First-principles data

With rSCAN, we obtain for ZnTiBr6 (R-3) (remark: doubtful: it includes the strain energy of another functional's geometry) a formation energy of -1.25 eV per atom. Calculations on SnSiFe₆Ge₄ (P6/mmm) with r²SCAN (remark: doubtful: it includes the strain energy of another functional's geometry) yield a formation energy of 0.06 eV per atom. With HSE06+D3(BJ), we obtain for C₅H₅ClIN (P2₁/m) (remark: doubtful: it includes the strain energy of another functional's geometry) a formation energy of -0.15 eV per atom. With r²SCAN, we obtain for Cu₂In₃Bi (Fmm2) a formation energy of 0.06 eV per atom. With LDA, we obtain for InB₆N₄Sb₃ (Imm2) (remark: doubtful: it includes the strain energy of another functional's geometry) a formation energy of 0.26 eV per atom. With r2SCAN+rVV10, we obtain for SnZrMoS6 (P3m1) a formation energy of -1.00 eV per atom. With GGA-PBEsol, we obtain for PdAuCu₃ (C2/c) a formation energy of -0.09 eV per atom. With LDA, we obtain for ordered Ba₀.₅Ca₀.₅ZrO₃ (Amm2) (remark: doubtful: it includes the strain energy of another functional's geometry) a formation energy of -3.61 eV per atom. With GGA-PBEsol, we obtain for In₆Ag₂Ga (P3̄m1) a formation energy of 0.04 eV per atom. With r2SCAN+SOC, we obtain for SnTiVN₄ (Cmc2₁) a formation energy of -0.66 eV per atom. With r2SCAN+D3(BJ), we obtain for CaSbS₃ (R3̄) a formation energy of -1.02 eV per atom. Calculations on CaCu₂Sn₂ (C2/m) with r²SCAN yield a formation energy of -0.34 eV per atom. Calculations on NdCuIn₃ (I4mm) with GGA-PBEsol yield a formation energy of -0.34 eV per atom. With r²SCAN, we obtain for RuRh₂Ga₃ (P4/mmm) a formation energy of -0.63 eV per atom. With SevenNet-0 (machine-learned potential), we obtain for Ti₂CoPtSi₂ (R3m) (remark: doubtful: it relaxed to a cell whose proportions differ from the given one's by over 8%) a formation energy of -0.66 eV per atom. With SOGGA11, we obtain for CaFe₂B₂ (I4/mmm) (remark: doubtful: it includes the strain energy of another functional's geometry) a formation energy of -0.30 eV per atom. Calculations on Sc₂CuC₂ (C2/m) with LAK (remark: doubtful: it includes the strain energy of another functional's geometry) yield a formation energy of -0.18 eV per atom. Calculations on YPd2Zn (Pmma) with SevenNet-0 (machine-learned potential) yield a formation energy of -0.71 eV per atom. Calculations on CaAgAs₂ (P4/nmm) with vdW-DF-cx yield a formation energy of -0.51 eV per atom. With GGA-PBEsol, we obtain for ordered Sn₀.₂₅Si₀.₂₅Ge₀.₅ (Amm2) a formation energy of 0.06 eV per atom. With r²SCAN, we obtain for Ti₅Ga (Cmmm) a formation energy of -0.21 eV per atom. Calculations on ScAl2BN4 (P2/m) with PET-OMat-S (machine-learned potential) yield a formation energy of -0.75 eV per atom. With RPA@PBEsol, we obtain for zinc-blende TiN (remark: doubtful: it includes the strain energy of another functional's geometry) a formation energy of -1.35 eV per atom. Experimentally, TiN (NaCl type, Fm-3m) has a formation enthalpy of -336 kJ/mol (298 K). With rSCAN, we obtain for Ni₂In (Fd3̄m) (remark: doubtful: it includes the strain energy of another functional's geometry) a formation energy of -0.02 eV per atom.